Simulation summary

r2SCAN ΔSCF on r2SCAN+rVV10 geometries predicts that a C atom (in C3H10HfNO2; bonded to 2 H, N and C) of the adsorbed product of the step O-Hf(NEtMe)2(OH)* + H2O → O-Hf(NEtMe)(OH)2* + HNEtMe (earlier: Hf(NEtMe)4 binds at O-H and loses NEtMe as HNEtMe, then H2O replaces the grafted group's NEtMe with OH, releasing HNEtMe) on α-cristobalite SiO₂(101) surface with 4.9 single silanol groups per nm² (at a coverage of 0.61/nm²) (remark: not checked against measurements; the product may have lower forms) has a core-level C 1s binding-energy shift (relative to C bonded to 2 H, N and C in gaseous Hf(NEtMe)4) of 0.38 eV, an initial-state part of the C 1s shift (relative to C bonded to 2 H, N and C in gaseous Hf(NEtMe)4) of 0.71 eV and a final-state (screening) part of the C 1s shift (relative to C bonded to 2 H, N and C in gaseous Hf(NEtMe)4) of -0.33 eV.